AgCu₃ (No. 12), -1.2% biaxial strain parallel to (001)
functional: EAM (force field)
volume: 13.3 Å³ per atom